First-principles data

- PbBiO(PO4) (space group P-1, #2): r²SCAN net magnetization 0.0 μB/atom
- Ga16Sn7TcO32 (gallium tin technetium oxide) (space group Cm, #8): r²SCAN (remark: the magnetic order is undecided) net magnetization 0.1 μB/atom
- CeSiO4 (space group I4_1/amd, #141): r²SCAN net magnetization 0.0 μB/atom
- SrCrF4 (strontium chromium fluoride) (space group I4/mcm, #140): r²SCAN+U (remark: the magnetic order is undecided) net magnetization 0.7 μB/atom
- Li4Fe3Cr3Sb2O16 (space group Cm): r²SCAN+U (remark: the magnetic order is undecided) net magnetization 0.3 μB/atom
- Ta-Au compound TaAu8 (space group I4/mmm, #139): r²SCAN net magnetization 0.0 μB/atom
- Ag3BiTe4 (silver bismuth telluride) (space group P-1, #2): r²SCANh net magnetization 0.0 μB/atom
- TlSeS2 (space group P1, #1): r²SCAN+rVV10 net magnetization 0.0 μB/atom
- Zn2Ge2As3P (space group C2): r²SCAN net magnetization 0.0 μB/atom
- HfW7Si16O48 (space group C2, #5): r²SCAN+U (remark: the magnetic order is undecided) net magnetization 0.2 μB/atom
- PrAuGe (praseodymium gold germanide) (space group P6_3mc, #186): r²SCAN (remark: 4f moments left out) net magnetization 0.0 μB/atom
- Sc3MgCu4 (space group R-3m): r²SCAN net magnetization 0.0 μB/atom